compound & space group & system & functional & HSE06 rms displacement of Ge along one axis at 0 K [Å] & HSE06 rms displacement of Ge along one axis at 298 K [Å] \\
\hline
GeO2 & Pbcn & element: Ge & harmonic phonons in HSE06 (as a correction to r2SCAN's) & 0.0314 & 0.049 \\